Simulation summary

According to r2SCAN, Tb2HfN2S2 [No. 14] has a crystallographic density Dx of 7.56 g/cc and an energy above the lowest-energy combination of other phases of 31 meV per atom. At the r2SCAN+rVV10 level, NaLaSiSe4 [No. 4] shows a mean atomic volume of 26.6 Å3/atom.